Computed values

r²SCAN predicts that CsTl2NbTe4 in I-42m has an average volume per atom of 40.7 A^3/atom. MS2 predicts that Co incorporated on the Si sublattice (site 2 of 7) in Ge7Si7C2 in P1 (substitution level 1/14) (remark: doubtful: it includes the strain energy of another functional's geometry) has a substitutional energy of 1.20 eV. r²SCAN gives a neutral vacancy on the Hf sublattice in HfPTe in C2/m (30-site supercell, all Δμ = 0 relative to the elemental phases) a ΔEf of 4.92 eV. GGA-PBEsol predicts that a MgCd2SSe2(001) slab in Immm (11.7 Å slab) has an electron affinity of 5.25 eV. r²SCAN predicts that SrPd2As2P2 in Immm has an incompressibility of 86 GPa. WC predicts that Li2Mn2TiSe6 in P-31m has a net spin moment of 0.69 μ_B/atom. PBEsol+DMFT gives SrNi2F6 in C2/m a maximum long-time d-shell magnetic moment in the paramagnetic phase of 1.933 μ_B and a maximum short-time (τ = 0) d-shell moment of 1.949 μ_B. GGA-PBEsol gives MgSc5Se6 in C2/m (remark: without LO-TO splitting) a highest Γ-point phonon frequency of 255 cm^-1. r²SCAN gives the (110) surface of MgTiAuAg in F-43m (6.8 Å film) a ⟨dNN⟩ of 2.715 Å, a film thickness measured between the outermost atomic centers of 4.873 Å and a shortest nearest-neighbor distance of 2.624 Å. rMS-RPBEl gives Mo incorporated on the Cr sublattice in cubic Laves phase TaCr2 (substitution level 1/16) a substitutional energy of 0.28 eV. PET-MAD-S 1.6 (machine-learned potential) predicts that Pt5Ge2 in C2/c (remark: doubtful) has a Voigt–Reuss–Hill shear modulus of 48.48 GPa, an E_Hill of 134.4 GPa, a νH of 0.386, a longitudinal wave velocity of the polycrystalline aggregate of 3.967 km s⁻¹, a vt (polycrystal) of 1.708 km s⁻¹ and a Debye characteristic temperature from elastic data of 228.0 K. r²SCAN predicts that the (110) surface of WMo9 in P4/mmm (6.6 Å film) has a ⟨dNN⟩ of 2.662 Å, a film thickness measured between the outermost atomic centers of 4.336 Å and a shortest nearest-neighbor distance of 2.649 Å. GGA-PBEsol gives MgHgTe2 in Pmn2_1 an average volume per atom of 34.0 A^3/atom. HSE predicts that the (10-11) surface of ScCo6Ge4Si2 in P6/mmm (7.4 Å film) has a density of states within about 0.2 eV of the Fermi energy of 0.484 states/eV per atom. HISS predicts that a slab model of the (001) surface of Au6Ag5In (~12 Å slab cut parallel to {110} of the tetragonal parent structure, with Hg occupying the outermost Au sites) (remark: doubtful) has a density of states within about 0.2 eV of the Fermi energy of 0.247 states/eV per atom. GGA-PBEsol gives a Ta8Cr(110) slab in I4/mmm (13.8 Å slab) a density of states within about 0.2 eV of the Fermi energy of 1.279 states/eV per atom. BEEF-vdW gives Ba2Cu2Cd2S5 in C2/m an electron band mass of 0.25 m0. mBEEF gives substitutional Hg in hcp Al (substitution level 1/48) (remark: doubtful: it includes the strain energy of another functional's geometry) a substitutional energy of 0.47 eV. r²SCAN predicts that an α-Sr2CrO4(001) slab (18.8 Å slab) has a net spin moment of 0.29 μ_B/atom. HSE06+D3(BJ) gives a neutral vacancy on the S sublattice (site 6 of 8) in V2WMoS8 in P3m1 (36-site supercell, all Δμ = 0 relative to the elemental phases) (remark: doubtful: it includes the strain energy of another functional's geometry) a ΔEf of 4.01 eV. GGA-PBEsol gives ScBiO4 in P2/c a theoretical energy band gap of 1.06 eV. r²SCAN gives Se incorporated on the O sublattice (next to 1 Nb and 2 Ru) in RuNbO4 in P-42_1m (substitution level 1/16) a density of states within about 0.4 eV of the Fermi energy of 0.334 states/eV per atom. MS-B86bl predicts that S substituting for O (site 2 of 4) in Ga2GeO5 in Pnnm (1 in 20) has a theoretical widest band gap in the vicinity of the Fermi level of 2.534 eV and a theoretical HOMO-LUMO energy gap ΔEHL of 2.534 eV. DFT-LDA predicts that a sheet of Zr3SSe5 in P31m (1 layer) (remark: doubtful) has an ionization energy of 6.05 eV. HSEsol gives a Ca2LaGa6(10-10) slab in P6/mmm (12.7 Å slab) a theoretical energy band gap of 0.00 eV. GGA-PBEsol gives La6Al7 in R-3m a density of states within about 0.4 eV of the Fermi energy of 0.727 states/eV per atom. DFT-LDA gives a VCo5(010) slab in Cmmm (10.5 Å slab) (remark: doubtful) an electron work function of 4.93 eV. HSE predicts that O incorporated on the F sublattice (next to 2 Cd) in Rb2MgCdF6 in P4/mmm (substitution level 1/18) has a unit cell dimension a of 6.015 Å, a lattice constant c of 4.313 Å, a mean dopant–neighbour distance over the 2 closest atoms of 2.161 Å and a relative change in mean atomic volume of 0.615 %. r²SCAN predicts that a Ga2AlN2As(100) slab in Imm2 (6.8 Å slab) has a ⟨dNN⟩ of 1.979 Å, a film thickness measured between the outermost atomic centers of 5.761 Å and a shortest nearest-neighbor distance of 1.848 Å. r²SCAN predicts that Sr3InAlSi2 in Imm2 has a theoretical energy band gap of 0.00 eV. r²SCAN predicts that NbMo in Fd-3m has an average volume per atom of 16.6 A^3/atom. HSE predicts that a sheet of Ag2WSe4 in I-42m (2 layers) has an electron band mass of 0.59 m0.